Simulation summary

Task: estimate the r2SCAN+U result for triclinic V3Mo(PO4)6 in P1, No. 1.
Answer: second-order elastic constant C24 -9.5 GPa, second-order elastic constant C25 -3.9 GPa, second-order elastic constant C26 -5.5 GPa, second-order elastic constant C34 -0.8 GPa, second-order elastic constant C35 -5.3 GPa and second-order elastic constant C36 -1.5 GPa

Task: estimate the DFT (r2SCAN) result for monoclinic Cu2HgSiTe2S2 in C2, No. 5.
Answer: second-order elastic constant C46 0.8 GPa

Q: What does DFT (r2SCAN) give for tetragonal Mo2FeB2 in P4/mbm, No. 127?
A: The second-order elastic constant C11 is 470 GPa, the second-order elastic constant C12 is 188 GPa, the second-order elastic constant C13 is 190 GPa, the second-order elastic constant C33 is 516 GPa, the second-order elastic constant C44 is 237 GPa and the second-order elastic constant C66 is 187 GPa.

Q: What does DFT (r2SCAN) give for monoclinic BaCa2Ga2 in C2/m, No. 12?
A: The second-order elastic constant C11 is 47.2 GPa, the second-order elastic constant C12 is 14.4 GPa, the second-order elastic constant C13 is 15.5 GPa, the second-order elastic constant C22 is 49.6 GPa, the second-order elastic constant C23 is 18.2 GPa and the second-order elastic constant C33 is 47.8 GPa.

Q: What does DFT (r2SCAN) give for Y2FeCo3Si4 in P-4m2?
A: The second-order elastic constant C11 is 296 GPa, the second-order elastic constant C12 is 94.8 GPa, the second-order elastic constant C13 is 95.3 GPa, the second-order elastic constant C33 is 246 GPa, the second-order elastic constant C44 is 117 GPa and the second-order elastic constant C66 is 129 GPa.

Q: What does DFT (r2SCAN) give for rhombohedral Sc4Rh2PtZn in R-3m, No. 166?
A: The second-order elastic constant C11 is 200 GPa, the second-order elastic constant C12 is 97.8 GPa, the second-order elastic constant C13 is 93.1 GPa, the second-order elastic constant C33 is 202 GPa, the second-order elastic constant C44 is 50.4 GPa and the second-order elastic constant C14 is -4.6 GPa.

Task: estimate the r2SCAN+U result for triclinic La5MnOs3O16 in P-1, No. 2.
Answer: second-order elastic constant C24 -0.7 GPa, second-order elastic constant C25 5.6 GPa, second-order elastic constant C26 -11.5 GPa, second-order elastic constant C34 -5.7 GPa, second-order elastic constant C35 2.4 GPa and second-order elastic constant C36 -10.0 GPa

Q: What does r2SCAN+rVV10 give for monoclinic InSbSeS2 in P2_1/m, No. 11?
A: The second-order elastic constant C46 is -5.7 GPa.